PBEsol predicts that the (100) facet of GeSi$_{5}$W$_{3}$ (Fmm2) (6.8 Å thick layer) has a density of states N(E) averaged over approximately E$_{F}$ ± 0.2 eV of 0.710 states/eV per atom.